First-principles data

| Formula | Space group | Case | Method | Remark | Result |
|---|---|---|---|---|---|
| cubic In<sub>2</sub>O<sub>3</sub> | - | aluminum on the indium site, site 8a, first shell 6 × O at 2.18 Å on average, μ<sub>i</sub> = μ<sub>i</sub>(elemental) | rev-vdW-DF2 with HSE06 band edges | not checked against measurements | formation energy for E<sub>F</sub> in the middle of the band gap -3.22 eV; defect charge state q (E<sub>F</sub> at midgap) 0.00 e |
| monoclinic ordered Ga<sub>0.125</sub>Al<sub>0.875</sub>N | Cm | tungsten on the aluminum site, ordered alloy, Wyckoff position 4b coordinated by 4 N atoms at 1.89 Å on average, using elemental reservoirs | rev-vdW-DF2 with HSE06 band edges | not checked against measurements | formation energy for E<sub>F</sub> in the middle of the band gap 5.39 eV; defect charge state q (E<sub>F</sub> at midgap) 1 e |
| CuAu-I Ga<sub>0.5</sub>Al<sub>0.5</sub>As | - | silicon on the arsenic site, chemically ordered alloy, elemental reservoirs (Δμ<sub>i</sub> = 0 for all species) | rev-vdW-DF2 with HSE06 band edges | not checked against measurements | formation energy for E<sub>F</sub> in the middle of the band gap 1.32 eV; defect charge state q (E<sub>F</sub> at midgap) -1 e |
| O1 Zn1 | - | bismuth on the zinc site, atoms exchanged with reservoirs of the pure elements | r²SCAN with HSE06 band edges | not checked against measurements | formation energy for E<sub>F</sub> in the middle of the band gap 1.45 eV; defect charge state q (E<sub>F</sub> at midgap) 1 e |
| zinc-blende AlP | F-43m | Mo on Al's site, with the pure elements as reservoirs | rev-vdW-DF2 with HSE06 band edges | not checked against measurements | formation energy for E<sub>F</sub> in the middle of the band gap 3.04 eV; defect charge state q (E<sub>F</sub> at midgap) 1 e |
| 4H-SiC | - | tungsten on the silicon site, site 2a, first shell 4 × C at 1.88 Å on average, μ<sub>i</sub> = μ<sub>i</sub>(elemental) | rev-vdW-DF2 with HSE06 band edges | not checked against measurements | formation energy for E<sub>F</sub> in the middle of the band gap 4.41 eV; defect charge state q (E<sub>F</sub> at midgap) 1 e |
| tetragonal ordered Ge<sub>0.25</sub>Si<sub>0.75</sub> | P-4m2 | arsenic in an interstitial position, chemically ordered alloy, elemental reservoirs (Δμ<sub>i</sub> = 0 for all species) | rev-vdW-DF2 with HSE06 band edges | a lower state may be missing; not checked against measurements | formation energy for E<sub>F</sub> in the middle of the band gap 3.54 eV; defect charge state q (E<sub>F</sub> at midgap) 1 e |
| Se1 Zn1 | - | antimony on the selenium site, atoms exchanged with reservoirs of the pure elements | r²SCAN with HSE06 band edges | not checked against measurements | formation energy for E<sub>F</sub> in the middle of the band gap 2.65 eV; defect charge state q (E<sub>F</sub> at midgap) -1 e |
| rhombohedral Ga1 In1 O4 Zn1 | R3m | aluminum on the gallium site, atoms exchanged with reservoirs of the pure elements | HSE06 | not checked against measurements | formation energy for E<sub>F</sub> in the middle of the band gap -2.82 eV; defect charge state q (E<sub>F</sub> at midgap) 0.00 e; formation energy E<sub>f</sub> of the defect with charge 0 for a Fermi level at the top of the valence band -2.82 eV |
| AlSb | F-43m | Si on Sb's site, with the pure elements as reservoirs | HSE06 | not checked against measurements | formation energy for E<sub>F</sub> in the middle of the band gap 0.81 eV; defect charge state q (E<sub>F</sub> at midgap) -1 e; formation energy E<sub>f</sub> of the defect with charge -1 for a Fermi level at the top of the valence band 1.69 eV |
| α-GeTe | - | aluminum on the germanium site, atoms exchanged with reservoirs of the pure elements | HSE06 | not checked against measurements | formation energy for E<sub>F</sub> in the middle of the band gap -0.17 eV; defect charge state q (E<sub>F</sub> at midgap) 0.00 e; formation energy E<sub>f</sub> of the defect with charge +1 for a Fermi level at the top of the valence band -0.41 eV; formation energy E<sub>f</sub> of the defect with charge 0 for a Fermi level at the top of the valence band -0.17 eV; formation energy E<sub>f</sub> of the defect with charge -1 for a Fermi level at the top of the valence band 0.21 eV |
| anatase TiO2 | I41/amd | interstitial F, with the pure elements as reservoirs | HSE06 | a lower state may be missing; the guest may have taken a host atom's site; not checked against measurements | formation energy for E<sub>F</sub> in the middle of the band gap -0.62 eV; defect charge state q (E<sub>F</sub> at midgap) 1 e; formation energy E<sub>f</sub> of the defect with charge +3 for a Fermi level at the top of the valence band -3.97 eV; formation energy E<sub>f</sub> of the defect with charge +2 for a Fermi level at the top of the valence band -3.48 eV; formation energy E<sub>f</sub> of the defect with charge +1 for a Fermi level at the top of the valence band -2.46 eV |
| ferroelectric orthorhombic HfO<sub>2</sub> | - | strontium on the hafnium site, atoms exchanged with reservoirs of the pure elements | rev-vdW-DF2 with HSE06 band edges | not checked against measurements | formation energy for E<sub>F</sub> in the middle of the band gap 3.62 eV; defect charge state q (E<sub>F</sub> at midgap) -2 e |
| monoclinic Al3 N4 Y1 | Cm | tungsten on the yttrium site, chemically ordered alloy, elemental reservoirs (Δμ<sub>i</sub> = 0 for all species) | r²SCAN with HSE06 band edges | not checked against measurements | formation energy for E<sub>F</sub> in the middle of the band gap 2.06 eV; defect charge state q (E<sub>F</sub> at midgap) 2 e |
| rhombohedral Sb<sub>2</sub>Te<sub>3</sub> | R-3m | fluorine in an interstitial position, atoms exchanged with reservoirs of the pure elements | r²SCAN+rVV10 with HSE06 band edges | an unsure finite-size correction; a lower state may be missing; not checked against measurements | formation energy for E<sub>F</sub> in the middle of the band gap -2.52 eV; defect charge state q (E<sub>F</sub> at midgap) -1 e |
| 2H-MoS<sub>2</sub> | P6<sub>3</sub>/mmc | platinum in an interstitial position, atoms exchanged with reservoirs of the pure elements | r²SCAN+rVV10 with HSE06 band edges | a lower state may be missing; not checked against measurements | formation energy for E<sub>F</sub> in the middle of the band gap 1.74 eV; defect charge state q (E<sub>F</sub> at midgap) 0.00 e |